Simulation summary

When ordered InTe0.5Se0.5 (Cm, no. 8) is calculated with MACE-MPA-0+D3(BJ) (machine-learned potential), the maximum zone-centre phonon frequency ω_max of the modelled cell is 207.1 cm^-1 and the ΔE_mix vs. R3m InSe and R3m InTe is 3.817 meV per atom.
When ordered YSe0.75S0.25 (Pm-3m, no. 221) is calculated with DFT-HSE06, the calculated bandgap is 0.00 eV.